DFT results

first transition state in the aqueous cleavage of the Si-O bond of Si(OH)2F-OH by HF with H3PO4, 3 further explicit waters, etchant at 1 mol/L, its parts already together, associative path; at this point: Si-F forms and H transfer
functional: B3LYP-D4/C-PCM
length of the Si–O bond to the leaving group: 1.639 Å
magnitude of the unstable-mode frequency: 177 1/cm
Si···F distance for the bond being formed: 2.320 Å
attack angle relative to the bond to the leaving group: 85 °

sapphire (Al2O3), carbon–silicon complex (C_O–Si_Al), q = +2, point group C1
functional: r²SCAN
C-O bond distance at the defect in the 80-site cell with one k-point: 1.570 Å
average distance between the defect Si and its 3 neighbouring O atoms in a supercell of 80 lattice sites sampled at a single k-point: 1.781 Å
total spin magnetic moment: 1 μ_B

tetragonal SrTiO3 (I4/mcm), substitutional iridium on the titanium site, total magnetic moment 2 μB for q = +1 and 1 μB for q = 0
functional: HSE06
remark: depends on the cell's size; may include a distortion of the host itself; such values missed their lab check
Franck–Condon shift d_FC in charge state +1, from the geometry of charge state 0: 0.87 eV
Huang-Rhys parameter for charge state +1, from the relaxed geometry of charge state 0: 16
effective harmonic phonon energy of the q = +1 potential energy curve in the +1/0 configuration coordinate diagram: 43 meV
Franck–Condon shift d_FC in charge state 0, from the geometry of charge state +1: 0.89 eV
Huang-Rhys parameter for charge state 0, from the relaxed geometry of charge state +1: 16
effective harmonic phonon energy of the q = 0 potential energy curve in the +1/0 configuration coordinate diagram: 44 meV

Si2N2O (Cmc21), N on O's site next to O on N's site, charge -1, spin 1/2, about C1 symmetry, nucleus: N with 2 Si at 1.61 to 1.62 Å, part of the defect, 4.41 Å from the atom with the most spin
functional: HSE06
remark: this charge is never the stable one
¹⁴N isotropic hyperfine coupling constant: 0.04 MHz
nitrogen-14 anisotropic hyperfine parameter (A∥ − a)/2: 0.14 MHz
e²Qq/h (¹⁴N): 0.95 MHz
quadrupole asymmetry parameter: 0.59
net spin within the atom's Voronoi cell: 0.002 electrons
p-orbital spin population in the atom's PAW sphere: 0.001 electrons